Calculated properties

silicon monovacancy near the interface of SiO₂ with the (110) face of silicon, d = 1.0 Å into Si from interface 1, site coordinated by 1 O and 3 Si atoms by TASK (remark: one site in one model; one charge is only metastable; includes a wider rearrangement of the stack; the same calculation in HSE06 missed its lab check) → ε(-1/-2) − E_VBM, Si 1.47 eV
trivalent silicon defect bonded to two Si atoms and one O atom near the interface of La-doped HfO₂/SiO₂ on Si(001), bottom interface Si(001)/SiO₂, no. 4, 0.4 Å on the Si side by HSE06 (remark: one site in one model; this method failed its lab check) → ε(+1/0) − E_VBM, Si 0.26 eV, Ec − E(+1/0), Si 0.87 eV, (+1/0) charge transition level above the VBM of amorphous HfO₂ 3.01 eV, CTL (+1/0) depth below the a-HfO₂ CBM 2.55 eV, (+1/0) charge transition level above the VBM of amorphous SiO₂ 3.95 eV, CTL (+1/0) depth below the a-SiO₂ CBM 3.52 eV
an N vacancy near the interface of Si4O5N2 on Si(001), 1.7 Å into the amorphous Si4O5N2 from interface 1, at a site bonded to 3 Si by HISS (remark: one site in one model; one charge is only metastable; a lower state of another sort isn't counted; the same calculation in HSE06 missed its lab check) → ε(+1/0) − E_VBM, Si 1.51 eV